Calculated properties

1. a-SiO2 (4.1 OH/nm²), tricarbonyl(trimethylenemethane)ruthenium adsorbed on a full inhibitor layer of 1,3-dimethylimidazol-2-ylidene (bound by IMe + H* → C5H9N2*; 0.7 per nm²), 1.45 nm² supercell, gas pressure 10 Pa: transition-state theory on ωB97M-V//r2SCAN+rVV10 (remark: not checked against measurements; one patch of a glass that a learned potential made; the slab has a lower form; with estimated vibrations) log10 θ_eq of the intact molecule at 250 °C, neglecting reactions -7.3
2. bare W(110) surface, HfCl4 adsorbed on a full inhibitor layer of pyridine (bound by pyridine → C5H4N* + ½ H2; 4.7 per nm²), less one molecule per cell,, 1.48 nm² supercell, gas pressure 10 Pa: transition-state theory on optB88-vdW//r2SCAN+rVV10 (remark: not checked against measurements; the inhibitors move aside, over an unknown barrier; with estimated vibrations) log10 θ_eq of the intact molecule at 250 °C, neglecting reactions 0.0
3. bare Ru(0001), tricarbonyl(trimethylenemethane)ruthenium adsorbed, 1.01 nm² cell, gas at 10 Pa: transition-state theory on rev-vdW-DF2//r2SCAN+rVV10 (remark: this method missed its lab check on desorption; the adsorbed molecule has a nearly broken bond) log10 θ_eq of the intact molecule at 250 °C, neglecting reactions 0.0